Crystal & Space group & Functional & Formation energy [eV per atom] \\
\hline
Ti2NbZn & Fm-3m & PET-OMat-S (machine-learned potential) & -0.06 \\